{"compound": "HfBr4", "space_group": "C2/c, No. 15", "method": "rev-vdW-DF2", "remark": "has imaginary modes", "shortest Br-Hf distance [Å]": 2.472}